LAK on r2SCAN geometries run on melt-quenched amorphous InGaZnO4 (quench rate 3 K/ps), Ga atom (bonded to 4 O; 3.76 Å from the defect) at an O vacancy holding one H (charge +1; as H on metal; the missing O was bonded to 2 Ga and 1 Zn; nearest metals Ga at 1.7 Å, Zn at 1.8 Å, Ga at 2.1 Å, Zn at 3.6 Å and In at 3.6 Å) (remark: such values missed their lab check; a learned potential made the glass; includes a lasting rearrangement of the glass) finished: ⁷¹Ga quadrupole coupling C_Q (eQV_zz/h) = -24.6 MHz
LAK on r2SCAN geometries run on amorphous form of Ga2O3, Ga atom (bonded to 5 O; 2.77 Å from the defect) at interstitial H (charge -1; as a hydroxyl; nearest metals Ga at 2.4 Å, Ga at 2.6 Å, Ga at 2.7 Å, Ga at 2.8 Å and Ga at 2.9 Å) (remark: such values missed their lab check; a learned potential made the glass; metals trap two of the electrons, and in HSE06 such forms are almost never as stable as charge +1; includes a lasting rearrangement of the glass) finished: ⁷¹Ga quadrupole coupling C_Q (eQV_zz/h) = 13.4 MHz